{"compound": "orthorhombic Pb₆Te₃SeS₂", "space_group": "Pmmm, no. 47", "method": "PET-OMat-S (machine-learned potential)", "remark": "doubtful: the cell and its end members may not have kept one structure", "energy of mixing from Pb2TeSe and Pb2TeS in the Pmmm structure [meV/atom]": 6.409}